{"compound": "HfTi4NbN6", "space_group": "Pm, No. 6", "system": "neutral N vacancy defect (v_N) (next to 1 Nb and 5 Ti), 24-atom cell, from the pure elements", "method": "GGA-PBEsol", "defect formation energy [eV]": 2.7}
{"compound": "LuFe4Al8", "space_group": "I4/mmm, No. 139", "system": "neutral Al vacancy defect (v_Al) (14-fold site), 26-atom cell, from the pure elements", "method": "r²SCAN", "defect formation energy [eV]": 2.4}